DFT-HSE06 gives Nb<sub>2</sub>SnTe<sub>6</sub> (#12) a density of states within about 0.2 eV of the Fermi energy of 0.377 states/eV per atom. optPBE-vdW gives PtNiCuAl (#47) a density of states within about 0.2 eV of the Fermi energy of 0.281 states/eV per atom and a mean carrier speed at the Fermi energy of 4.552 10⁵ m/s.